First-principles data

According to PBEsol, Fe_{Ir} in InIrMg2O6 [R3] (1/4 substitution) (remark: not the ground state; doubtful: the cell isn't fully relaxed) has a substitution energy of -1.3 eV.
According to r2SCAN, V_{Ge}^{0} (site 3 of 10) in SnGe5 [P3m1] (48 atoms/cell) (remark: doubtful: a label or description may not fit the structure that was computed) has a mean outward shift of the defect site's first shell of neighbours of -0.614 Å.
According to HSE06, Zr_{Nb} (8-fold site) in W4Nb5 [I4/mmm] (1/15 substitution) has a substitution energy of 0.7 eV.
According to HSE06, MgRb2HF3(100) [Immm] (8.1 Å thick layer) has an ionization potential of 5.1 eV.
According to r2SCAN, a sheet of Ta2PdTe6 [C2/m] (2-layer) has a density of states within about 0.2 eV of the Fermi level of 0.234 states/eV per atom.
According to vdW-DF-C09, a neutral Ga vacancy in Mg2Ir2Ga [P4/mbm] (40-atom cell, from the pure elements) (remark: doubtful: it includes the strain energy of another functional's geometry) has a formation energy of 3.9 eV.
According to AM05, Mn_{Ta} (3-fold site) in hexagonal perovskite Ta4Ba5O15 (1/4 substitution) has a net spin moment of the cell of 2 μB and a largest spin moment on one atom of 1.480 μB.
At the r2SCAN+SOC level, CaZr5N6 [C2/m] shows a density of states within about 0.4 eV of the Fermi level of 0.263 states/eV per atom.